crystal, symmetry, case, functional, result
HfS12Sn4Zr, -, 2D form, PBE, lattice constant a 7.361 Å; lattice constant b 9.815 Å; mean distance to the nearest neighbour 2.574 Å; height between the outermost atoms 2.971 Å; shortest distance from Hf to its first shell of neighbours 2.559 Å; longest distance from Hf to its first shell of neighbours 2.603 Å
CdMn3Te4, P-3m1, pressurized to 1.5 GPa, PBE, lattice constant a 4.125 Å; lattice constant c 13.15 Å; density 6.751 g/cm³; mean distance to the nearest neighbour 2.874 Å